First-principles data

| Formula | Symmetry | expt. | Theory | Remark | Density [g/cc] |
|---|---|---|---|---|---|
| BiInSn2S5 (bismuth indium tin sulfide) | Cmc2_1, No. 36 | - | r²SCAN+rVV10 | - | 5.34 |
| SrLaScO4 (strontium lanthanum scandium oxide) | Cmc2_1, No. 36 | - | r²SCAN | - | 5.40 |
| SrRhAsF | P4/nmm | - | r²SCAN | - | 6.41 |
| SnS (tin sulfide) | Fddd, No. 70 | SnS (orthorhombic, Pnma): density = 5.22 g/cm³ (298 K) | r²SCAN+rVV10 | - | 5.07 |
| Ga2S3 (gallium sulfide) | C2/m, No. 12 | Ga2S3 (Cc): density = 3.6 g/cm³ | r²SCAN+rVV10 | - | 3.48 |
| intermetallic YMg3Ag | P2_1/m, No. 11 | - | r²SCAN | - | 3.83 |
| intermetallic Zr3Ir2Zn | Pmma, No. 51 | - | r²SCAN | elastically unstable | 11.1 |
| MoCo4Pt | F-43m | - | r²SCAN | - | 11.9 |
| intermetallic MgTi5In2 | Amm2, No. 38 | - | r²SCAN | - | 5.40 |
| intermetallic HfPdPtAl | F-43m, No. 216 | - | r²SCAN | - | 12.9 |
| Ca6In2NSe | Fm-3m, No. 225 | - | r²SCAN+rVV10 | - | 3.36 |
| Er5Ir4Si10 (erbium iridium silicide) | P4/mbm, No. 127 | - | r²SCAN | - | 9.43 |